{"formula": "Ga vacancy near the HfO2/GaN(0001) interface", "case": "1.6 Å into the GaN from interface 2, the N face, (000-1), of GaN against HfO2, at a site bonded to 4 N", "xc": "HSE06", "remark": "one site in one model; includes a wider rearrangement of the stack; not converged with the cell's size; this method missed its lab check", "Franck–Condon (vertical) charge transition level, 0 → -1, above the GaN valence band edge [eV]": 3.61, "E_relax after vertical transition (0 → -1) [eV]": 1.25, "Franck–Condon (vertical) charge transition level, -1 → 0, above the GaN valence band edge [eV]": 1.00, "E_relax after vertical transition (-1 → 0) [eV]": 1.36, "configuration-coordinate difference ΔQ between the 0 and -1 charge states [amu^½ Å]": 6.8}
{"formula": "Al vacancy near the pseudomorphic Al0.5Ga0.5N/GaN(0001) interface", "case": "3.5 Å into the Al0.5Ga0.5N from interface 2, the N face, (000-1), of GaN against Al0.5Ga0.5N, at a site bonded to 4 N", "xc": "HSE06", "remark": "one site in one model; a metastable level; a broken-symmetry spin state; this method missed its lab check", "Franck–Condon (vertical) charge transition level, +1 → 0, above the GaN valence band edge [eV]": 0.94, "E_relax after vertical transition (+1 → 0) [eV]": 0.38, "Franck–Condon (vertical) charge transition level, 0 → +1, above the GaN valence band edge [eV]": 0.19, "E_relax after vertical transition (0 → +1) [eV]": 0.37, "configuration-coordinate difference ΔQ between the +1 and 0 charge states [amu^½ Å]": 1.4}
{"formula": "N_O near the SiO2/GaN heterointerface on the polar faces", "case": "2.6 Å into the amorphous SiO2 from interface 2, the N face, (000-1), of GaN against SiO2, at a site bonded to 2 Si", "xc": "HSE06", "remark": "one site in one model; includes a wider rearrangement of the stack; not converged with the cell's size; this method missed its lab check; includes rebonding", "Franck–Condon (vertical) charge transition level, +2 → +1, above the GaN valence band edge [eV]": 2.50, "E_relax after vertical transition (+2 → +1) [eV]": 1.79, "configuration-coordinate difference ΔQ between the +2 and +1 charge states [amu^½ Å]": 13.9}